With r²SCAN with semicore states, we obtain for an O atom (bonded to 1 In and 2 Ga at 1.80 to 2.17 Å) in amorphous InGaZnO4 of low density (5.53 g/cm³) (defect-free, quenched sample 7) (remark: such values missed their lab check; a learned potential made the glass) a ¹⁷O quadrupolar coupling constant C_Q of 4.82 MHz.